Computed values

crystal & system & theory & fluorine height increase Δh at 7.44 fs [Å] & fluorine height increase Δh at 16.35 fs [Å] & fluorine height increase Δh at 27.52 fs [Å] & fluorine height increase Δh at 41.04 fs [Å] & fluorine height increase Δh at 56.3 fs [Å] \\
\hline
F-modified monolayer MoS$_{2}$ (2.9 F/nm²) & recoil ejection of F from the surface, one trajectory with 5.591 eV imparted along the outward normal to the topmost atom, F, held to the surface by 1 F-Mo bond, 1.40 nm² surface cell at 0 K & r2SCAN molecular dynamics & 0.53 & 1.06 & 1.57 & 2.07 & 2.56 \\